{"compound": "monoclinic C8H20AuClN4O2", "space_group": "C2/c", "method": "r²SCAN+rVV10", "electric field gradient V_zz at Au [×10²¹ V/m²]": -99.9, "EFG asymmetry parameter η at the Au site": 0.05, "Au NQCC (absolute value) [MHz]": 1322, "maximum gold nuclear quadrupole resonance (NQR) frequency [MHz]": 661}
{"compound": "rhombohedral ordered AuSb0.5As0.5", "space_group": "R-3m", "method": "r2SCAN", "electric field gradient V_zz at Au [×10²¹ V/m²]": 1.63, "EFG asymmetry parameter η at the Au site": 0.09, "Au NQCC (absolute value) [MHz]": 21.5, "maximum gold nuclear quadrupole resonance (NQR) frequency [MHz]": 10.8}